Computed values

Q: What does rev-vdW-DF2 give for TiSiO4 (titanium orthosilicate) (No. 65)?
A: The calculated largest gap near EF is 1.055 eV and the calculated gap between the highest occupied and lowest unoccupied levels is 1.055 eV.

Task: estimate the PBE+D3(BJ) result for a nanosheet of CuScAsCl (No. 160) (1 ML) (remark: doubtful).
Answer: work function φ 3.7 eV

Task: estimate the PET-OMAD-S (machine-learned potential) result for LaSn2 (No. 65).
Answer: E_f -0.7 eV atom⁻¹

Q: What does DFT-LDA give for the point defect Va(Mn)⁰ in MnSiO4 (No. 65) (36-atom cell, μi = μi(pure element)) (remark: doubtful: it includes the strain energy of another functional's geometry)?
A: The formation enthalpy is 8.8 eV.

Task: estimate the PBE0 result for the point defect Co(Pt) in K2PtC2 (No. 164) (1 out of 6) (remark: doubtful: the moment doesn't fit the electron count, so bands are partly filled on this k-mesh).
Answer: calculated largest gap near EF 1.387 eV, calculated gap between the highest occupied and lowest unoccupied levels 0.000 eV, M_tot per cell 2.5 Bohr magnetons and max. atomic spin moment ms 1.930 Bohr magnetons

Task: estimate the HSE06 hybrid DFT result for a nanosheet of MgMnZn2Cl8.
Answer: valence band maximum below the vacuum level 8.0 eV

Task: estimate the GLLB-SC result for SnPtS4 (No. 10) (remark: doubtful).
Answer: conduction-band effective mass 0.48 m_e

Q: What does r2SCAN meta-GGA give for InAlSb2(11-20) surface (No. 156) (4.5 Å thin film)?
A: The CBM depth below vacuum is 3.7 eV.